How well do first-principles methods describe As2Te3 (P21/c)?

Electron mass: calculated: r²SCAN 0.71 m_e | experiment: 0.36 m_e (density-of-states)
Density: calculated: r2SCAN+D4 5.64 g/cm³; r2SCAN+rVV10 5.73 g/cm³; HSE06+D3 6.47 g/cm³; r²SCAN 5.35 g/cm³ | experiment: 6.1 g/cm³
Band gap: calculated: DD-RSH-CAM with spin-orbit coupling 0.99 eV; HSE 1.10 eV; G0W0 with spin-orbit coupling 1.24 eV; HSE06+D3 0.60 eV; r2SCAN+rVV10 0.75 eV; evGW0 1.23 eV; r2SCAN+D4 0.85 eV; r²SCAN 1.04 eV | experiment: 1.0 eV